Simulation summary

rhenium ruthenium platinum silicide (Re2RuPtSi2) (Pmn2_1), neutral H interstitial (H_i), 24-atom cell by vdW-DF2 => mean density of states in a window of roughly ±0.4 eV centred on EF 0.548 states/eV per atom